DFT results

trigonal Ti3NbIn2 [P-3m1, #164] by r2SCAN → calculated band gap 0.00 eV
Sm4Pd4Si3 [C2/c] by r2SCAN → density 8.36 g/cm³
tetragonal MgNi2Zn [I4/mmm, #139] by r2SCAN → width of hyperbolic range 0.00 eV, mean interband ε2 from 800 to 2500 nm 25
Sc2Ir2Ga3Ge [Cm] by r2SCAN → field gradient Vzz (Ge) 5.32 ×10²¹ V/m², field gradient's asymmetry (Ge) 0.60, quadrupole coupling size (Ge) 25.2 MHz, highest NQR line (Ge) 4.08 MHz
monoclinic PtAgZn4 [C2/m, #12] by r2SCAN → states at the Fermi level per eV per atom of its element (Pt 5d) 0.22, states at the Fermi level per eV per atom of its element (Ag 4d) 0.031, states at the Fermi level per eV per atom of its element (Zn 3d) 0.006
monoclinic C11H18O3 [P2_1, #4] by r2SCAN+rVV10 shifted to the HSE06 gap → onset of direct absorption at 1 per μm 6.11 eV, calculated onset above band gap 0.44 eV, onset of direct absorption at 10 per μm 6.67 eV, direct absorption at 589 nm 0.00 per μm, efficiency of an ideal solar cell 0.5 μm thick by direct absorption 0.0 %
Mo8Mn [I4/mmm] by r2SCAN → energy of formation 0.05 eV/atom
tetragonal CaAg8Al4 [I4/mmm, #139] by r2SCAN → unscreened plasma energy of free electrons 4.83 eV, least unscreened plasma energy over polarisations 4.62 eV, lowest plasmon 7.79 eV, plasmonic quality −ε1/ε2 at 633 nm 0.77, sunlight absorbed by an opaque piece 29 %, daylight through a 10 nm film 26 %
rhombohedral CeTaV2O6 [R3, #146] by r2SCAN+U → energy above hull 61 meV/atom, density 6.94 g/cm³
Mg3Ni7B2 [R-3m] by r2SCAN → unscreened plasma energy of free electrons 3.22 eV, least unscreened plasma energy over polarisations 2.99 eV, lowest plasmon 15.43 eV, plasmonic quality −ε1/ε2 at 633 nm 0.57, sunlight absorbed by an opaque piece 36 %, daylight through a 10 nm film 30 %
monoclinic Mg3Sc2TaN6 [C2/m, #12] by r2SCAN → volume 10.8 Å³/atom
cubic TaFeCoZn [F-43m, #216] by r2SCAN → sizes of spin moments (with spin-orbit coupling, Fe) 1.96 μB, sizes of spin moments (with spin-orbit coupling, Co) 1.33 μB
Ac2FeCrO6 [P4/mmm] by r2SCAN+U → volume 12.4 Å³/atom
tetragonal Pt12Ga3Si [P4/mmm, #123] by r2SCAN → states at Fermi level with spin-orbit coupling 0.45 per eV per atom
tetragonal LaSn2Ge [P4/mmm, #123] by r2SCAN → permittivity at 633 nm (ε1) -15, permittivity at 633 nm (ε2) 21
monoclinic Na2CaPaS4 [P2/m, #10] by r2SCAN → electrons per atom (filled shells, Pa 6d) 2.4, electrons per atom (filled shells, Pa 5f) 1.8, band centre from the valence band top (filled shells, Pa 5f) -1.24 eV, electrons per atom (filled shells, S 3p) 4.9, band centre from the valence band top (filled shells, S 3p) -3.33 eV
tetragonal ScMg6Zr [P4/mmm, #123] by r2SCAN → field gradient Vzz (Sc) 0.23 ×10²¹ V/m², field gradient's asymmetry (Sc) 0.00, quadrupole coupling size (Sc) 1.23 MHz, highest NQR line (Sc) 0.264 MHz, field gradient Vzz (Zr) -1.80 ×10²¹ V/m², field gradient's asymmetry (Zr) 0.00
monoclinic Sc2V2O7 [C2/m, #12] by r2SCAN+U → quadrupole coupling size (V) 6.68 MHz, highest NQR line (V) 1.43 MHz
orthorhombic PrPtGa [Pnma, #62] by r2SCAN → unscreened plasma energy of free electrons 3.52 eV, least unscreened plasma energy over polarisations 2.92 eV, lowest plasmon 13.88 eV, plasmonic quality −ε1/ε2 at 633 nm 0.24, sunlight absorbed by an opaque piece 39 %, daylight through a 10 nm film 33 %
tetragonal La2Pt2In [P4/mbm, #127] by r2SCAN → volume 24.8 Å³/atom
monoclinic Dy2Mo3Si4 [P2_1/c, #14] by r2SCAN → states at the Fermi level per eV per atom of its element (Dy 5d) 0.21, states at the Fermi level per eV per atom of its element (Mo 4d) 0.69, states at the Fermi level per eV per atom of its element (Si 3p) 0.074
monoclinic C10H8Cl4O6Pb [C2/c, #15] by r2SCAN+rVV10 → field gradient Vzz (Pb) 8.27 ×10²¹ V/m², field gradient's asymmetry (Pb) 0.19
triclinic CsAuBr6 [P-1, #2] by r2SCAN+rVV10 shifted to the HSE06 gap → calculated onset above band gap 0.30 eV, onset of direct absorption at 10 per μm 2.60 eV, direct absorption at 589 nm 0.00 per μm, efficiency of an ideal solar cell 0.5 μm thick by direct absorption 12.7 %
cubic Sr2Ca6IrPd [Fm-3m, #225] by r2SCAN → elastic constant (C11) 53.4 GPa, elastic constant (C12) 14.9 GPa, elastic constant (C44) 13.4 GPa